Computed values

Mg4SSe2Te in Pmm2 by PET-OMAD-S+D3(BJ) (machine-learned potential) => formation energy -1.13 eV per atom